Crystal & Symmetry & System & Functional & Remark & Result \\
\hline
CaFeO$_{2}$ & P4/mmm, tetragonal & - & PBEsol & - & electronic DOS in a window of about ±0.2 eV centered on the Fermi energy 0.456 states/eV per atom; mean carrier speed at the Fermi energy 3.778 10⁵ m/s; spin polarization near the Fermi level -56.79 %; largest single-site spin moment (m$_{max}$) 2.546 μ_B \\
RuCoAl$_{2}$ & P4/mmm, tetragonal & under +4.5% shear between [110] and [001] & LDA & - & electronic DOS in a window of about ±0.2 eV centered on the Fermi energy 0.592 states/eV per atom; mean carrier speed at the Fermi energy 3.795 10⁵ m/s \\
In2Ga2N3As & R3m & - & LAK & - & electronic DOS in a window of about ±0.2 eV centered on the Fermi energy 0.150 states/eV per atom \\
ScIn$_{2}$P$_{2}$As & P$\bar{6}$m2, hexagonal & under 4.5 GPa pressure & LDA & - & electronic DOS in a window of about ±0.2 eV centered on the Fermi energy 0.262 states/eV per atom \\
Ba$_{2}$CuS$_{3}$ & P$\bar{6}$, hexagonal & under 6 GPa pressure & PBE & doubtful: the average over energy may be far from the value at the Fermi level itself, and can even change the other way & electronic DOS in a window of about ±0.2 eV centered on the Fermi energy 0.700 states/eV per atom; spin polarization near the Fermi level -26.14 % \\
HfMoN$_{2}$ & P4/mmm, tetragonal & at the lattice parameters of TiMoN$_{2}$ & PBE & - & electronic DOS in a window of about ±0.2 eV centered on the Fermi energy 0.559 states/eV per atom; mean carrier speed at the Fermi energy 5.502 10⁵ m/s \\
ZrNi$_{4}$Zn & F$\bar{4}$3m, cubic & +1.6% strain applied along the [001] axis & PW91 & - & electronic DOS in a window of about ±0.2 eV centered on the Fermi energy 0.614 states/eV per atom \\
FeMn2PtNi4 & P4mm & - & r2SCAN & - & electronic DOS in a window of about ±0.2 eV centered on the Fermi energy 0.571 states/eV per atom; spin polarization near the Fermi level -42.72 %; largest single-site spin moment (m$_{max}$) 3.744 μ_B \\